DFT results

Within LDA, polar orthorhombic ZrO2 (Pca2₁) with C on 3.12% of anion sites, charge-compensated by vacancies on 3.12% of O sites (0 GPa, relaxed Zr32C2O60 supercell, single domain, 1-axis on the long axis, 3-axis on the polarization vector as defined from cubic fluorite) (remark: not checked against measurements) is found to have a 33 component of the piezoelectric stress tensor e of -0.88 C/m2, a 31 component of the piezoelectric stress tensor e of 0.00 C/m2, a 32 component of the piezoelectric stress tensor e of -1.07 C/m2, a 15 component of the piezoelectric stress tensor e of 0.08 C/m2 and a 24 component of the piezoelectric stress tensor e of 1.05 C/m2.
Sr- and Ta-codoped o-HfO2 (Pca2₁), Sr at 6.25% and Ta at 12.5% of the cation sublattice (σ = 0, Hf26Ta4Sr2O64 SQS (one configuration), monodomain, direction 1 = longest axis, direction 3 = +P defined from the fluorite structure) was studied in r2SCAN+rVV10 (remark: not checked against measurements), where its 33 component of the piezoelectric stress tensor e equals -1.18 C/m2, its 31 component of the piezoelectric stress tensor e equals -2.04 C/m2, its 32 component of the piezoelectric stress tensor e equals -1.64 C/m2, its 15 component of the piezoelectric stress tensor e equals -0.18 C/m2 and its 24 component of the piezoelectric stress tensor e equals 0.79 C/m2.
Within HSE06, GaN (wurtzite), Li content 8.33% and Zr content 16.7% of cation sites (single-domain, fully relaxed Ga36Zr8Li4N48 supercell, one special quasi-random structure) (remark: not checked against measurements) is found to have a 33 component of the piezoelectric stress tensor e of 1.68 C/m2, a 31 component of the piezoelectric stress tensor e of -0.39 C/m2, a 15 component of the piezoelectric stress tensor e of -0.28 C/m2 and a thin-film piezoelectric stress constant e31,f (clamped) of -1.09 C/m2.
Within HSE06, wurtzite ZnO with Co on 33.3% of the cation sites (stress-free, one quasi-random Zn32Co16O48 cell, single domain) (remark: not checked against measurements; an electronic state is unsure) is found to have a 33 component of the piezoelectric stress tensor e of 1.05 C/m2, a 31 component of the piezoelectric stress tensor e of -0.49 C/m2, a 15 component of the piezoelectric stress tensor e of -0.38 C/m2 and a thin-film piezoelectric stress constant e31,f (clamped) of -1.02 C/m2.
Within LDA, wurtzite ZnS with Cd on 16.7% of the cation sites (stress-free, one quasi-random Zn40Cd8S48 cell, single domain) (remark: not checked against measurements) is found to have a 33 component of the piezoelectric stress tensor e of 0.25 C/m2, a 31 component of the piezoelectric stress tensor e of -0.19 C/m2, a 15 component of the piezoelectric stress tensor e of -0.13 C/m2 and a thin-film piezoelectric stress constant e31,f (clamped) of -0.27 C/m2.
polar o-Hf0.25Zr0.75O2 with 6.25% of the cations replaced by La and 1.56% of the O sites left vacant as compensation (σ = 0, Zr23Hf7La2O63 SQS (one configuration), monodomain, direction 1 = longest axis, direction 3 = +P defined from the fluorite structure) was studied in PBEsol (remark: not checked against measurements), where its 33 component of the piezoelectric stress tensor e equals -1.53 C/m2, its 31 component of the piezoelectric stress tensor e equals -1.52 C/m2, its 32 component of the piezoelectric stress tensor e equals -1.73 C/m2, its 15 component of the piezoelectric stress tensor e equals -0.29 C/m2 and its 24 component of the piezoelectric stress tensor e equals 0.68 C/m2.
Within PBEsol, Ba- and Ta-codoped o-Hf0.5Zr0.5O2 (Pca2₁), Ba at 3.12% and Ta at 6.25% of the cation sublattice (σ = 0, Zr15Hf14Ta2BaO64 SQS (one configuration), monodomain, direction 1 = longest axis, direction 3 = +P defined from the fluorite structure) (remark: not checked against measurements) is found to have a 33 component of the piezoelectric stress tensor e of -1.49 C/m2, a 31 component of the piezoelectric stress tensor e of -1.80 C/m2, a 32 component of the piezoelectric stress tensor e of -1.63 C/m2, a 15 component of the piezoelectric stress tensor e of -0.21 C/m2 and a 24 component of the piezoelectric stress tensor e of 0.83 C/m2.
Within HSE06, polar orthorhombic (Pca21) Hf0.5Zr0.5O2 with Mg on 6.25% of the cation sites and W on 6.25% of the cation sites (stress-free, one quasi-random Hf14Zr14Mg2W2O64 cell, single domain, axis 1 the long one and 3 along the polarization as counted from fluorite) (remark: not checked against measurements) is found to have a 33 component of the piezoelectric stress tensor e of -1.57 C/m2, a 31 component of the piezoelectric stress tensor e of -2.76 C/m2, a 32 component of the piezoelectric stress tensor e of -1.70 C/m2, a 15 component of the piezoelectric stress tensor e of -0.46 C/m2 and a 24 component of the piezoelectric stress tensor e of 0.55 C/m2.
Within r2SCAN+rVV10, polar orthorhombic (Pca21) Hf0.5Zr0.5O2 with Ba on 6.25% of the cation sites and compensating vacancies on 3.12% of the O sites ((001) film at 0% biaxial strain, one quasi-random Hf15Zr15Ba2O62 cell, single domain, axis 1 the long one and 3 along the polarization as counted from fluorite) (remark: not checked against measurements) is found to have a 33 component of the piezoelectric stress tensor e of -1.57 C/m2, a 31 component of the piezoelectric stress tensor e of -1.53 C/m2, a 32 component of the piezoelectric stress tensor e of -2.00 C/m2, a 15 component of the piezoelectric stress tensor e of -0.30 C/m2 and a 24 component of the piezoelectric stress tensor e of 0.50 C/m2.
polar orthorhombic (Pca21) ZrO2 with Se on 3.12% of the anion sites (0 GPa, relaxed Zr32O62Se2 supercell, single domain, 1-axis on the long axis, 3-axis on the polarization vector as defined from cubic fluorite) was studied in r²SCAN (remark: not checked against measurements), where its 33 component of the piezoelectric stress tensor e equals -1.61 C/m2, its 31 component of the piezoelectric stress tensor e equals -1.74 C/m2, its 32 component of the piezoelectric stress tensor e equals -2.40 C/m2, its 15 component of the piezoelectric stress tensor e equals -0.29 C/m2 and its 24 component of the piezoelectric stress tensor e equals 0.64 C/m2.
HfO2:La (Pca2₁, La on 12.5% of cation sites, 3.12% of O sites vacant for charge balance), dopants filling adjacent (010) cation planes in turn (0 GPa, relaxed Hf28La4O62 supercell, single domain, 1-axis on the long axis, 3-axis on the polarization vector as defined from cubic fluorite) was studied in LDA (remark: not checked against measurements), where its 33 component of the piezoelectric stress tensor e equals -2.26 C/m2, its 31 component of the piezoelectric stress tensor e equals 0.43 C/m2, its 32 component of the piezoelectric stress tensor e equals -1.68 C/m2, its 15 component of the piezoelectric stress tensor e equals 0.26 C/m2 and its 24 component of the piezoelectric stress tensor e equals 0.69 C/m2.
Within LDA, GaN (wurtzite), Sr content 25% and Ti content 25% of cation sites (single-domain, fully relaxed Ga24Sr12Ti12N48 supercell, one special quasi-random structure) (remark: not checked against measurements) is found to have a 33 component of the piezoelectric stress tensor e of 1.33 C/m2, a 31 component of the piezoelectric stress tensor e of -0.36 C/m2, a 15 component of the piezoelectric stress tensor e of -0.30 C/m2 and a thin-film piezoelectric stress constant e31,f (clamped) of -1.05 C/m2.
Within r2SCAN+rVV10, AlN (wurtzite), In content 16.7% and La content 16.7% of cation sites (single-domain, fully relaxed Al32In8La8N48 supercell, one special quasi-random structure) (remark: not checked against measurements) is found to have a 33 component of the piezoelectric stress tensor e of 1.22 C/m2, a 31 component of the piezoelectric stress tensor e of -0.59 C/m2, a 15 component of the piezoelectric stress tensor e of -0.52 C/m2 and a thin-film piezoelectric stress constant e31,f (clamped) of -1.02 C/m2.
polar orthorhombic (Pca21) ZrO2 with N on 3.12% of the anion sites and Cl on 3.12% of the anion sites (stress-free, Zr32O60N2Cl2 cell, single domain, axis 1 the long one and 3 along the polarization as counted from fluorite) was studied in PBEsol (remark: not checked against measurements), where its 33 component of the piezoelectric stress tensor e equals -1.48 C/m2, its 31 component of the piezoelectric stress tensor e equals -1.60 C/m2, its 32 component of the piezoelectric stress tensor e equals -1.82 C/m2, its 15 component of the piezoelectric stress tensor e equals -0.30 C/m2 and its 24 component of the piezoelectric stress tensor e equals 0.67 C/m2.
polar o-Hf0.75Zr0.25O2 with 6.25% of the cations replaced by Al and 1.56% of the O sites left vacant as compensation (σ = 0, Hf23Zr7Al2O63 SQS (one configuration), monodomain, direction 1 = longest axis, direction 3 = +P defined from the fluorite structure) was studied in r²SCAN (remark: not checked against measurements), where its 33 component of the piezoelectric stress tensor e equals -1.20 C/m2, its 31 component of the piezoelectric stress tensor e equals -1.92 C/m2, its 32 component of the piezoelectric stress tensor e equals -1.49 C/m2, its 15 component of the piezoelectric stress tensor e equals -0.34 C/m2 and its 24 component of the piezoelectric stress tensor e equals 0.88 C/m2.
Within PBEsol, GaN (wurtzite), Ca content 8.33% and Si content 8.33% of cation sites ((0001) film, 0% biaxial strain, one Ga40Ca4Si4N48 SQS, single-domain) (remark: not checked against measurements) is found to have a 33 component of the piezoelectric stress tensor e of 0.77 C/m2, a 31 component of the piezoelectric stress tensor e of -0.39 C/m2, a 15 component of the piezoelectric stress tensor e of -0.33 C/m2 and a thin-film piezoelectric stress constant e31,f (clamped) of -0.63 C/m2.
Within r2SCAN+rVV10, polar orthorhombic (Pca21) ZrO2 with N on 1.56% of the anion sites and Cl on 1.56% of the anion sites (stress-free, Zr32O62NCl cell, single domain, axis 1 the long one and 3 along the polarization as counted from fluorite) (remark: not checked against measurements) is found to have a 33 component of the piezoelectric stress tensor e of -1.63 C/m2, a 31 component of the piezoelectric stress tensor e of -1.73 C/m2, a 32 component of the piezoelectric stress tensor e of -1.93 C/m2, a 15 component of the piezoelectric stress tensor e of -0.27 C/m2 and a 24 component of the piezoelectric stress tensor e of 0.70 C/m2.
GaN (wurtzite), Ca content 8.33% and Nb content 4.17% of cation sites (single-domain, fully relaxed Ga42Ca4Nb2N48 supercell, one special quasi-random structure) was studied in PBEsol (remark: not checked against measurements), where its 33 component of the piezoelectric stress tensor e equals 0.97 C/m2, its 31 component of the piezoelectric stress tensor e equals -0.42 C/m2, its 15 component of the piezoelectric stress tensor e equals -0.28 C/m2 and its thin-film piezoelectric stress constant e31,f (clamped) equals -0.77 C/m2.
Within r²SCAN, polar orthorhombic HfO2 (Pca2₁) with C on 1.56% of anion sites, charge-compensated by vacancies on 1.56% of O sites (0 GPa, relaxed Hf32CO62 supercell, single domain, 1-axis on the long axis, 3-axis on the polarization vector as defined from cubic fluorite) (remark: not checked against measurements) is found to have a 33 component of the piezoelectric stress tensor e of -0.98 C/m2, a 31 component of the piezoelectric stress tensor e of -1.67 C/m2, a 32 component of the piezoelectric stress tensor e of -1.24 C/m2, a 15 component of the piezoelectric stress tensor e of -0.22 C/m2 and a 24 component of the piezoelectric stress tensor e of 0.70 C/m2.
Within r2SCAN+rVV10, wurtzite Al0.67Sc0.33N with As on 8.33% of the anion sites (stress-free, one quasi-random Al32Sc16N44As4 cell, single domain) (remark: not checked against measurements) is found to have a 33 component of the piezoelectric stress tensor e of 1.70 C/m2, a 31 component of the piezoelectric stress tensor e of -0.55 C/m2, a 15 component of the piezoelectric stress tensor e of -0.24 C/m2 and a thin-film piezoelectric stress constant e31,f (clamped) of -1.30 C/m2.
Within HSE06, o-ZrO2 (Pca21) with 6.25 cation % Al filled layer by layer into adjacent cation planes stacked along [001] and compensating vacancies at 1.56% of the O positions (0 GPa, relaxed Zr30Al2O63 supercell, single domain, 1-axis on the long axis, 3-axis on the polarization vector as defined from cubic fluorite) (remark: not checked against measurements) is found to have a 33 component of the piezoelectric stress tensor e of -1.44 C/m2, a 31 component of the piezoelectric stress tensor e of -2.40 C/m2, a 32 component of the piezoelectric stress tensor e of -1.71 C/m2, a 15 component of the piezoelectric stress tensor e of -0.38 C/m2 and a 24 component of the piezoelectric stress tensor e of 0.58 C/m2.
polar orthorhombic (Pca21) Hf0.5Zr0.5O2 with Y on 6.25% of the cation sites and W on 3.12% of the cation sites (stress-free, one quasi-random Zr15Hf14Y2WO64 cell, single domain, axis 1 the long one and 3 along the polarization as counted from fluorite) was studied in HSE06 (remark: not checked against measurements), where its 33 component of the piezoelectric stress tensor e equals -1.43 C/m2, its 31 component of the piezoelectric stress tensor e equals -2.27 C/m2, its 32 component of the piezoelectric stress tensor e equals -1.69 C/m2, its 15 component of the piezoelectric stress tensor e equals -0.35 C/m2 and its 24 component of the piezoelectric stress tensor e equals 0.56 C/m2.
polar orthorhombic (Pca21) HfO2 with Se on 6.25% of the anion sites (0 GPa, relaxed Hf32O60Se4 supercell, single domain, 1-axis on the long axis, 3-axis on the polarization vector as defined from cubic fluorite) was studied in PBEsol (remark: not checked against measurements), where its 33 component of the piezoelectric stress tensor e equals -1.51 C/m2, its 31 component of the piezoelectric stress tensor e equals -1.05 C/m2, its 32 component of the piezoelectric stress tensor e equals -0.53 C/m2, its 15 component of the piezoelectric stress tensor e equals -0.09 C/m2 and its 24 component of the piezoelectric stress tensor e equals 0.45 C/m2.
Within r2SCAN+rVV10, Ca- and Nb-codoped o-HfO2 (Pca2₁), Ca at 6.25% and Nb at 12.5% of the cation sublattice (σ = 0, Hf26Nb4Ca2O64 SQS (one configuration), monodomain, direction 1 = longest axis, direction 3 = +P defined from the fluorite structure) (remark: not checked against measurements; linear only in small strains) is found to have a 33 component of the piezoelectric stress tensor e of -1.44 C/m2, a 31 component of the piezoelectric stress tensor e of -1.63 C/m2, a 32 component of the piezoelectric stress tensor e of -1.51 C/m2, a 15 component of the piezoelectric stress tensor e of -0.10 C/m2 and a 24 component of the piezoelectric stress tensor e of 1.28 C/m2.